DFT results

DFT-r2SCAN gives Pd1 Sn1 Zr1 (space group F-43m) a shear modulus of elasticity of 61.8 GPa and an E of 160 GPa.